Simulation summary

Cd3Zn2SeS4 in Cm
functional: PET-MAD-S 1.6 (machine-learned potential)
remark: without LO-TO splitting
highest optical phonon frequency at Γ: 316 cm-1

InCsS2 in R-3m
functional: DFT-PBEsol
remark: without LO-TO splitting
highest optical phonon frequency at Γ: 277 cm-1

Ba3Zn2As4 in C2/m
functional: DFT-r2SCAN
remark: without LO-TO splitting
highest optical phonon frequency at Γ: 240 cm-1

In2LaCsI6 in R3, +1.6% (0001) biaxial strain, out-of-plane dimension fixed
functional: DFT-PBEsol
remark: without LO-TO splitting
highest optical phonon frequency at Γ: 127 cm-1